We ran r2SCAN+rVV10 on PtSiS₃ (space group #51) and found that its net magnetic moment μ is 0.00 Bohr magnetons per atom.
We ran r²SCAN on Zn3GaN3 (space group P21/c) and found that its mean atomic volume is 11.6 Å³ per atom.
When Cu₃Mg₂OsO₆ (space group #12) is calculated with r2SCAN+U, the calculated E_g is 0.98 eV.
We ran HSE06 on BeCN₂ (space group #122) and found that its calculated E_g is 5.77 eV.